Simulation summary

When L12 CrPt3 (Pm-3m) is calculated with WC, the magnetization M is 0.66 μB per atom. Experiment gives it a saturation moment per atom of 0.545 μB (Cu3Au type, 0 K, ordered state).
We ran DFT (PBEsol) on LiZn2AlSe4 (I-4) and found that its ΔEf is -0.85 eV/atom.
We ran HSE06 hybrid DFT on CaAuCuSi2 (I-4m2, No. 119) and found that its lowest optical phonon frequency at Γ (imaginary shown as negative) is 88.78 cm-1.
We ran r2SCAN meta-GGA on In5N4P (R3m, No. 160) and found that its average volume per atom is 17.3 Å³/atom.
We ran HSE06 hybrid DFT on FePt4 (I4/m, No. 87) and found that its average volume per atom is 14.9 Å³/atom.
We ran rVV10 on W2TiMoTe8 (Pmm2) and found that its average volume per atom is 26.9 Å³/atom.
When Hf2TiCoV4Ge4 (Amm2, No. 38) is calculated with r2SCAN meta-GGA, the largest Hf–ligand distance in the first coordination shell is 2.663 Å.
We ran DFT (PBEsol) on K2CaCdSb2 (P-4m2) and found that its theoretical direct band gap is 0.768 eV.
We ran mBEEF on TiRh2Al3 (P4/mmm, No. 123) and found that its average volume per atom is 14.0 Å³/atom.
When TiNbRu (I4mm) is calculated with RPA@r2SCAN, the ΔEf is -0.43 eV/atom.
We ran DFT (PBEsol) on Ti2NAs (P63/mmc, No. 194) (remark: without LO-TO splitting) and found that its highest-frequency Γ mode without LO–TO splitting is 561 cm-1.
We ran HSE06 hybrid DFT on BaPt4Al (F-43m, No. 216) and found that its theoretical band gap Eg is 0.00 eV.
We ran HSE06 hybrid DFT on SrYPt2Ga2 (P-3m1, No. 164) and found that its electronic DOS in a window of about ±0.2 eV centered on the Fermi energy is 0.440 states/eV per atom.
When mercury selenide (P42/mnm, No. 136) is calculated with Stillinger-Weber (force field), the maximum phonon frequency at Γ (simulation cell) is 261.1 cm-1.
When 3R delafossite YCuO2 is calculated with r2SCAN meta-GGA, the ΔEf is -2.64 eV/atom.
When HfMoInN (P-3m1, No. 164) is calculated with HSE06 hybrid DFT, the electronic DOS in a window of about ±0.2 eV centered on the Fermi energy is 0.454 states/eV per atom.